r2SCAN+rVV10 run on SeF₄ (space group P2₁2₁2₁) finished: G-modulus = 4 GPa, E-modulus = 11 GPa
r²SCAN run on Ta₂Ge (space group I4/mcm) finished: G-modulus = 97 GPa, E-modulus = 254 GPa